Simulation summary

## hexagonal AsInOSr (space group P63mc)
DFT (r2SCAN) results
mh* (ab plane): 0.40 m_0
effective mass of holes in the c direction: 3.7 m_0

## monoclinic K3LiO4Rh (space group C2/c)
DFT (r2SCAN) results
valence-band hole effective mass at an angle of 19° to the reciprocal axis a*: 7.8 m_0
hole eff. mass (b direction): 25 m_0

## tetragonal CaCl2H2Rb2 (space group I4/mmm)
r2SCAN+rVV10 results
mh* (ab plane): 5.9 m_0
effective mass of holes in the c direction: 16 m_0

## DyMoO4Br (space group P-1)
DFT (r2SCAN) results
hole effective mass along [100]: 0.38 m_0

## monoclinic Cs3O6PaSr2 (space group C2/m)
DFT (r2SCAN) results
valence-band hole effective mass at an angle of 2° to the reciprocal axis c*: 1.9 m_0
hole effective mass at 2° from the a axis: 4.2 m_0
hole eff. mass (b direction): 4.4 m_0

## triclinic C11H9ClN4OS2 (space group P-1)
r2SCAN+rVV10 results
effective mass of holes in the c direction: 1.2 m_0
hole effective mass at 2° from the a axis: 4.4 m_0

## orthorhombic Cs2HgCl4 (caesium tetrachloromercurate) (space group Pnma)
r2SCAN+rVV10 results
hole eff. mass (b direction): 0.64 m_0
effective mass of holes in the c direction: 19 m_0
hole effective mass along [100]: 26 m_0

## monoclinic Np3Pb2S8 (space group C2/m)
r2SCAN+rVV10 results
valence-band hole effective mass at an angle of 3° to the reciprocal axis a*: 1.4 m_0
hole eff. mass (b direction): 4.8 m_0
hole effective mass at 3 degrees from the crystallographic c direction: 6.9 m_0

## rhombohedral GaPO4 (gallium orthophosphate) (space group R-3)
DFT (r2SCAN) results
effective mass of holes in the c direction: 48 m_0

## LiZn(SO4)F (space group Pnma)
DFT (r2SCAN) results
hole eff. mass (b direction): 0.93 m_0
hole effective mass along [100]: 3.0 m_0
effective mass of holes in the c direction: 7.2 m_0

## monoclinic Se4SnTe (space group C2/m)
r2SCAN+rVV10 results
hole eff. mass (b direction): 0.32 m_0
valence-band hole effective mass at an angle of 8° to the reciprocal axis a*: 0.76 m_0
hole effective mass at 8 degrees from the crystallographic c direction: 0.84 m_0

## tetragonal Ba3Br4F4Pb (space group P4mm)
r2SCAN+rVV10 results
mh* (ab plane): 3.2 m_0

## FrNdSe2 (space group R-3m)
r2SCAN+rVV10 results
mh* (ab plane): 0.62 m_0
effective mass of holes in the c direction: 3.9 m_0

## orthorhombic MnGa2O4 (manganese gallium oxide) (space group Imma)
r2SCAN+U results
hole eff. mass (b direction): 1.2 m_0
hole effective mass along [100]: 1.9 m_0

## rhombohedral BaO5Ru (space group R-3c)
DFT (r2SCAN) results
mh* (ab plane): 2.7 m_0

## trigonal I6MnSn2 (space group P-31m)
r2SCAN+U+rVV10 results
mh* (ab plane): 0.69 m_0
effective mass of holes in the c direction: 0.91 m_0

## C7HClKNO4 (space group P21/c)
r2SCAN+rVV10 results
hole effective mass at 3 degrees from the crystallographic c direction: 6.5 m_0
hole eff. mass (b direction): 6.8 m_0
valence-band hole effective mass at an angle of 3° to the reciprocal axis a*: 42 m_0

## orthorhombic H5RuY (space group Immm)
DFT (r2SCAN) results
hole eff. mass (b direction): 0.99 m_0
effective mass of holes in the c direction: 1.6 m_0
hole effective mass along [100]: 2.5 m_0

## monoclinic CdCl2O2Ra2 (space group C2/m)
r2SCAN+rVV10 results
hole eff. mass (b direction): 3.4 m_0
valence-band hole effective mass at an angle of 13° to the reciprocal axis a*: 3.8 m_0
hole effective mass at 13 degrees from the crystallographic c direction: 11 m_0

## rhombohedral CuI5Li4 (space group R3m)
r2SCAN+rVV10 results
mh* (ab plane): 0.83 m_0

## tetragonal Li2NaSe4V (space group I-42m)
r2SCAN+rVV10 results
mh* (ab plane): 1.1 m_0
effective mass of holes in the c direction: 2.5 m_0

## monoclinic H2Na2Ni3O10P2 (space group C2/m)
r2SCAN+U results
effective mass of holes in the c direction: 4.5 m_0
hole eff. mass (b direction): 15 m_0
effective hole mass mh along the reciprocal axis a*: 43 m_0

## ZnMnSi2O6 (space group C2/c)
r2SCAN+U results
hole effective mass at 3 degrees from the crystallographic c direction: 7.2 m_0

## triclinic B2Ge2O5 (space group P1)
DFT (r2SCAN) results
hole eff. mass (19° from [011]): 12 m_0
effective hole mass at 17 degrees from the direction perpendicular to the a–c plane: 15 m_0
valence-band hole effective mass at an angle of 14° to the reciprocal axis a*: 32 m_0

## tetragonal Cl4Cs2CuI2 (space group I4/mmm)
r2SCAN+rVV10 results
mh* (ab plane): 0.94 m_0

## orthorhombic CaHBr (calcium hydride bromide) (space group Cmcm)
r2SCAN+rVV10 results
hole effective mass along [100]: 3.7 m_0
effective mass of holes in the c direction: 3.9 m_0
hole eff. mass (b direction): 14 m_0

## orthorhombic OSe3Sn4 (space group Pmn21)
r2SCAN+rVV10 results
effective mass of holes in the c direction: 0.23 m_0
hole eff. mass (b direction): 0.56 m_0
hole effective mass along [100]: 1.9 m_0

## FrGdS4 (space group P4/nbm)
r2SCAN+rVV10 results
mh* (ab plane): 0.38 m_0

## monoclinic Ta2O5 (tantalum(V) oxide) (space group P2/m)
DFT (r2SCAN) results
hole eff. mass (b direction): 1.2 m_0
hole effective mass along [100]: 2.7 m_0

## tetragonal ordered Ba0.5Sr0.5Te (space group P4/mmm)
r2SCAN+rVV10 results
mh* (ab plane): 0.63 m_0
effective mass of holes in the c direction: 0.65 m_0

## orthorhombic BaGa2Se4 (space group Cccm)
r2SCAN+rVV10 results
hole eff. mass (b direction): 0.76 m_0
hole effective mass along [100]: 1.1 m_0
effective mass of holes in the c direction: 1.2 m_0

## monoclinic Ca2Na3NpSe6 (space group C2/m)
r2SCAN+rVV10 results
hole effective mass at 2° from the a axis: 2.2 m_0
valence-band hole effective mass at an angle of 2° to the reciprocal axis c*: 11 m_0
hole eff. mass (b direction): 13 m_0